{"formula": "cubic cerium gadolinium oxide CeGd₃O₆", "sg": "Ia3̄, cubic", "xc": "r²SCAN", "G [GPa]": 55, "elastic modulus (E) [GPa]": 145}
{"formula": "InGa2AlO6", "sg": "P21/m", "xc": "r²SCAN", "G [GPa]": 71, "elastic modulus (E) [GPa]": 187}
{"formula": "hexagonal ordered WTe₁.₅Se₀.₅", "sg": "P6̄m2, hexagonal", "xc": "r2SCAN+rVV10", "G [GPa]": 34, "elastic modulus (E) [GPa]": 81}
{"formula": "orthorhombic potassium titanium vanadium antimonide KTi₂VSb₅", "sg": "Cmmm, orthorhombic", "xc": "r2SCAN+rVV10", "G [GPa]": 11, "elastic modulus (E) [GPa]": 30}
{"formula": "Ni2GeO4", "sg": "Imma", "xc": "r2SCAN+U", "G [GPa]": 86, "elastic modulus (E) [GPa]": 224}
{"formula": "AlSiCN", "sg": "Pmn21", "xc": "r²SCAN", "G [GPa]": 160, "elastic modulus (E) [GPa]": 386}
{"formula": "orthorhombic cesium rubidium platinum telluride Cs₃RbPtTe", "sg": "Pmn2₁, orthorhombic", "xc": "r2SCAN+rVV10", "G [GPa]": 6, "elastic modulus (E) [GPa]": 16}
{"formula": "monoclinic tantalum ruthenium telluride TaRuTe₄", "sg": "C2/m, monoclinic", "xc": "r²SCAN", "G [GPa]": 12, "elastic modulus (E) [GPa]": 30}
{"formula": "orthorhombic yttrium aluminum nitride Y₂Al₂₅N₂₇", "sg": "F222, orthorhombic", "xc": "r²SCAN", "G [GPa]": 93, "elastic modulus (E) [GPa]": 242}
{"formula": "In4GeTe4", "sg": "I-4", "xc": "r2SCAN+rVV10", "G [GPa]": 17, "elastic modulus (E) [GPa]": 44}
{"formula": "tetragonal GeS", "sg": "P4₂/n, tetragonal", "xc": "r2SCAN+rVV10", "G [GPa]": 14, "elastic modulus (E) [GPa]": 36}
{"formula": "Pt2Sb3Te", "sg": "P21", "xc": "r2SCAN+rVV10", "G [GPa]": 56, "elastic modulus (E) [GPa]": 145}
{"formula": "triclinic TlIn₅GaO₉F₃", "sg": "P1, triclinic", "xc": "r2SCAN+rVV10", "G [GPa]": 55, "elastic modulus (E) [GPa]": 148}
{"formula": "monoclinic lanthanum gadolinium copper oxide La₁₇GdCu₆O₃₆", "sg": "C2/m, monoclinic", "xc": "r2SCAN+U", "G [GPa]": 54, "elastic modulus (E) [GPa]": 141}
{"formula": "Ni2Al5Se2", "sg": "R-3m", "xc": "r²SCAN", "G [GPa]": 24, "elastic modulus (E) [GPa]": 60}
{"formula": "tetragonal LiSc₂I₂Br", "sg": "I4/mmm, tetragonal", "xc": "r2SCAN+rVV10", "G [GPa]": 19, "elastic modulus (E) [GPa]": 48}